Simulation summary

r2SCAN+rVV10 gives a freestanding (100)-oriented film of θ-phase Al2O3 (C2/m, 6 cation layers thick) (1 NH3 adsorbed per side per 33 Å², (2×1) surface unit cell, indices of the 11.8 × 2.9 × 5.6 Å bulk cell) (remark: not checked against measurements) a surface stress along the cell's 5.81 Å edge (positive if tensile) of 2.51 N/m, a surface stress perpendicular to the cell's 5.81 Å edge (positive if tensile) of 2.10 N/m and a magnitude of the shear surface stress along the cell's 5.81 Å edge of 0.00 N/m.